Simulation summary

Task: estimate the r²SCAN result for Hf2 Pd3 Zn6 Zr1 [Imm2, orthorhombic] (remark: without LO-TO splitting).
Answer: highest-frequency Γ mode without LO–TO splitting 218 cm-1

Task: estimate the GGA-PBEsol result for Cs3 Nb1 O4 [Imm2, orthorhombic] (remark: without LO-TO splitting).
Answer: highest-frequency Γ mode without LO–TO splitting 816 cm-1